Computed values

[r²SCAN] Y-Ru-Sn compound Y2RuSn2 (Ibam, no. 72): shortest Ru–Sn distance = 2.72 angstrom, shortest Y–Ru distance = 2.88 angstrom
[r²SCAN] Ni-Pt-Ga compound NiPt12Ga3 (P4/mmm, no. 123): shortest Ni–Pt distance = 2.72 angstrom, shortest Pt–Pt distance = 2.72 angstrom, shortest Pt–Ga distance = 2.75 angstrom
[r2SCAN+U] K2MnSi4O10 (P-1, no. 2): shortest Si–O distance = 1.57 angstrom, shortest Mn–O distance = 2.05 angstrom, shortest K–O distance = 2.60 angstrom
[r²SCAN] Ca2MgIr3Si4 (calcium magnesium iridium silicide) (P-4m2, no. 115): shortest Ir–Si distance = 2.39 angstrom, shortest Mg–Si distance = 2.54 angstrom, shortest Ca–Si distance = 3.13 angstrom